r2SCAN meta-GGA predicts that Au<sub>4</sub>Pd<sub>4</sub>Ta (space group I4/mmm) has an ε<sub>2</sub>^inter(0.5 eV) of 55, an ε<sub>2</sub>^inter(0.75 eV) of 35, an ε<sub>2</sub>^inter(1 eV) of 37, an ε<sub>2</sub>^inter(1.25 eV) of 39, an ε<sub>2</sub>^inter(1.5 eV) of 48 and an ε<sub>2</sub>^inter(2 eV) of 30.
r2SCAN meta-GGA gives Y2Au4ZnGa3 (space group P-4m2) an ε<sub>2</sub>^inter(3 eV) of 9.1 and an ε<sub>2</sub>^inter(5 eV) of 7.5.
r2SCAN meta-GGA predicts that In<sub>2</sub>MnRh<sub>3</sub> (space group P-3m1) has an ε<sub>2</sub>^inter(3 eV) of 12 and an ε<sub>2</sub>^inter(5 eV) of 7.6.
r2SCAN meta-GGA gives Al<sub>5</sub>La<sub>3</sub> (space group Cmcm) an ε<sub>2</sub>^inter(0.5 eV) of 65, an ε<sub>2</sub>^inter(0.75 eV) of 32, an ε<sub>2</sub>^inter(1 eV) of 28, an ε<sub>2</sub>^inter(1.25 eV) of 26, an ε<sub>2</sub>^inter(1.5 eV) of 26 and an ε<sub>2</sub>^inter(2 eV) of 20.